1. CuGaGe2P4 (P-42m, #111): r²SCAN+rVV10 ΔEf -0.23 eV/atom
2. In3VO4 (P6_3, #173): r²SCAN+U ΔEf -1.61 eV/atom